Computed values

Crystal & Symmetry & System & Theory & Remark & Result \\
\hline
SnGe3C2 & P3m1 & neutral Ge interstitial, 24-atom cell & PBEsol & - & density of states within about 0.4 eV of the Fermi level 0.169 states/eV per atom \\
orthorhombic Al$_{12}$NiRu & No. 38 & neutral native Ru interstitial, 28-atom supercell & LAK & - & density of states within about 0.4 eV of the Fermi level 0.348 states/eV per atom \\
In4N2AsSb & Pmm2 & S substituting for As, 1 in 4 & PBEsol & - & substitution energy -1.3 eV \\
Ga6PAs5 & P31m & Sn substituting for As (site 2 of 2), 1 in 15 & SevenNet-0 (machine-learned potential) & - & substitution energy 1.0 eV \\
hexagonal AlBeLa$_{3}$S$_{7}$ & No. 173 & Bi on the S site (site 1 of 3), on 1 of 28 sublattice sites & r2SCAN+rVV10 & - & substitution energy 4.9 eV \\
cubic AlCo$_{4}$Sc & No. 216 & - & PBEsol & - & lattice constant a 6.649 Å \\
orthorhombic barium manganese tetrafluoride & No. 36 & (010) facet, film thickness 15.1 Å & HSEsol & not the ground state & net magnetic moment 0.8 μB per atom \\
cubic AlMnPtRh & No. 216 & - & WC & - & net magnetic moment 1.1 μB per atom \\
monoclinic ordered Cs$_{0.25}$K$_{0.25}$Na$_{2.5}$As & No. 12 & - & SCAN+rVV10 & doubtful: it includes the strain energy of another functional's geometry & energy of mixing from CsNa5As2 and KNa5As2 in the Immm structure 3.140 meV/atom \\
Rb2NaRhBr6 & P-3m1 & neutral Br vacancy, 30-atom cell, from the pure elements & SevenNet-0+D3(BJ) (machine-learned potential) & - & formation energy 1.4 eV \\
TiV3Rh4 & I4/mmm & - & MACE-MPA-0 (machine-learned potential) & - & elastic Debye temperature 396.5 K \\
hexagonal BaGe$_{2}$Rh$_{3}$ & No. 191 & - & rev-vdW-DF2 & - & density of states within about 0.4 eV of the Fermi level 0.370 states/eV per atom \\
HgSbAs & R3m & (11-20) surface, 7.8 Å film & TM & - & ionization potential 4.8 eV \\
trigonal Hf$_{2}$S$_{6}$Sn & No. 162 & - & r2SCAN+rVV10 & - & hole mass (harmonic mean over directions) 0.886 m_e \\
tetragonal Al$_{5}$Ni$_{2}$RhRu$_{2}$ & No. 99 & (110) facet, film thickness 4.2 Å & vdW-DF-C09 & doubtful: it includes the strain energy of another functional's geometry & surface energy 2.6 J/m² \\
hexagonal Fe$_{2}$Mg & No. 194 & (10$\bar{1}$0) facet, film thickness 12.4 Å & PBEsol & - & work function 3.9 eV \\
orthorhombic ordered Mg$_{0.75}$Cd$_{0.25}$O & No. 31 & Cu on the Cd site, on 1 of 4 sublattice sites & BEEF-vdW & doubtful: it includes the strain energy of another functional's geometry & substitution energy 1.9 eV \\
rhombohedral F$_{3}$Na & No. 166 & (11$\bar{2}$0) facet, film thickness 7.4 Å & TPSS & - & calculated band gap 2.4 eV \\
cubic CuMoZr$_{2}$ & No. 225 & neutral Mo vacancy, 32-atom supercell & r2SCAN & - & mean outward shift of the defect site's first shell of neighbours -0.056 Å; largest shift of a host atom 0.063 Å \\
orthorhombic ordered Ge$_{2.5}$Si$_{4.5}$C & No. 25 & - & HSE12s & - & density of states within about 0.4 eV of the Fermi level 0.012 states/eV per atom \\
cubic TiV$_{2}$ & No. 227 & neutral vanadium vacancy, 24-atom supercell & OFR2 & - & density of states within about 0.4 eV of the Fermi level 1.597 states/eV per atom \\
tetragonal AuGa$_{3}$Pd$_{4}$Sr$_{2}$ & No. 115 & neutral Sr vacancy, vs. pure elements, 30 atoms/cell & r2SCAN+SOC & doubtful: it includes the strain energy of another functional's geometry & formation energy 3.4 eV \\
trigonal Al$_{2}$Ba$_{3}$O$_{9}$Sn & No. 164 & - & LAK & doubtful: it includes the strain energy of another functional's geometry & formation energy -2.7 eV per atom \\
A15 Mo$_{3}$Sn & No. 223 & Bi on the Sn site, on 1 of 8 sublattice sites & SevenNet-0 (machine-learned potential) & - & substitution energy 2.0 eV \\